RuN2 [Pnnm], substitutional Ni on the Ru site (Ni_Ru), 1 in 8 by DFT (LDA) => density of electronic states g(E) within roughly 0.4 eV on either side of the Fermi level 0.472 states/eV per atom
SrY3Zn4 [P4/mmm], substitutional La on the Sr site (La_Sr), 1 in 4 by r2SCAN+SOC => density of electronic states g(E) within roughly 0.4 eV on either side of the Fermi level 0.742 states/eV per atom
Mg2YPd5 [I4/mmm] by rMS-RPBEl => density of electronic states g(E) within roughly 0.4 eV on either side of the Fermi level 0.329 states/eV per atom
Fe5Co2Ni [Pm], neutral Ni-on-Fe antisite (next to 1 Co, 5 Fe and 2 Ni), 32-atom cell by hybrid DFT (HSE06) => density of electronic states g(E) within roughly 0.4 eV on either side of the Fermi level 0.333 states/eV per atom, spin polarization ratio near the Fermi energy -33.39 %, total magnetic moment per cell 74.83 μB, maximum site-projected spin moment 3.221 μB